Task: estimate the DFT-r2SCAN result for Na3Pt9B5 [Cmcm].
Answer: absorption of a small sphere in water (400 to 700 nm) 18 μm²/μm³ and absorption of a small sphere in water (700 to 1350 nm) 4.9 μm²/μm³

Q: What does DFT-r2SCAN give for La2Rh4AuAs3 [P-4m2]?
A: The absorption of a small sphere in water (400 to 700 nm) is 15 μm²/μm³ and the absorption of a small sphere in water (700 to 1350 nm) is 5.7 μm²/μm³.

Task: estimate the DFT-r2SCAN result for Fe2Pt3Ag [P4/mmm].
Answer: absorption of a small sphere in water (400 to 700 nm) 13 μm²/μm³ and absorption of a small sphere in water (700 to 1350 nm) 4.8 μm²/μm³

Task: estimate the DFT-r2SCAN result for Th4AmO10 [I4/mmm].
Answer: absorption of a small sphere in water (400 to 700 nm) 1.5 μm²/μm³ and absorption of a small sphere in water (700 to 1350 nm) 1.4 μm²/μm³

Q: What does r2SCAN+rVV10 give for CuAsBr [R-3m]?
A: The absorption of a small sphere in water (400 to 700 nm) is 8.7 μm²/μm³ and the absorption of a small sphere in water (700 to 1350 nm) is 4.4 μm²/μm³.

Q: What does r2SCAN+rVV10 give for Ba2SbAs2 [P4/mbm]?
A: The absorption of a small sphere in water (400 to 700 nm) is 17 μm²/μm³ and the absorption of a small sphere in water (700 to 1350 nm) is 5.5 μm²/μm³.

Q: What does DFT-r2SCAN give for ordered Hf0.2Ti0.8Ru [P4/mmm]?
A: The absorption of a small sphere in water (400 to 700 nm) is 6.8 μm²/μm³ and the absorption of a small sphere in water (700 to 1350 nm) is 3.0 μm²/μm³.

Task: estimate the DFT-r2SCAN result for CeOs2Si2 [I4/mmm].
Answer: absorption of a small sphere in water (400 to 700 nm) 16 μm²/μm³ and absorption of a small sphere in water (700 to 1350 nm) 6.1 μm²/μm³

Q: What does DFT-r2SCAN give for BaCa2Ag3 [P4/mmm]?
A: The absorption of a small sphere in water (400 to 700 nm) is 28 μm²/μm³ and the absorption of a small sphere in water (700 to 1350 nm) is 11 μm²/μm³.

Task: estimate the DFT-r2SCAN result for PrMgPt [P-62m].
Answer: absorption of a small sphere in water (400 to 700 nm) 23 μm²/μm³ and absorption of a small sphere in water (700 to 1350 nm) 6.2 μm²/μm³

Task: estimate the DFT-r2SCAN result for MgRhPt2B [P4/mmm].
Answer: absorption of a small sphere in water (400 to 700 nm) 15 μm²/μm³ and absorption of a small sphere in water (700 to 1350 nm) 3.1 μm²/μm³

Q: What does DFT-r2SCAN give for NdGa6 [P4/nbm]?
A: The absorption of a small sphere in water (400 to 700 nm) is 8.4 μm²/μm³ and the absorption of a small sphere in water (700 to 1350 nm) is 2.6 μm²/μm³.

Task: estimate the DFT-r2SCAN result for ordered Mg0.625Zn0.375 [Cmmm].
Answer: absorption of a small sphere in water (400 to 700 nm) 5.8 μm²/μm³ and absorption of a small sphere in water (700 to 1350 nm) 1.6 μm²/μm³

Q: What does DFT-r2SCAN give for Y6Pt2In [Immm]?
A: The absorption of a small sphere in water (400 to 700 nm) is 22 μm²/μm³ and the absorption of a small sphere in water (700 to 1350 nm) is 5.3 μm²/μm³.

Task: estimate the DFT-r2SCAN result for Sc2ZnAs [Amm2].
Answer: absorption of a small sphere in water (400 to 700 nm) 13 μm²/μm³ and absorption of a small sphere in water (700 to 1350 nm) 10 μm²/μm³

Task: estimate the r2SCAN+rVV10 result for Bi2Te [P-3m1].
Answer: absorption of a small sphere in water (400 to 700 nm) 7.2 μm²/μm³ and absorption of a small sphere in water (700 to 1350 nm) 2.4 μm²/μm³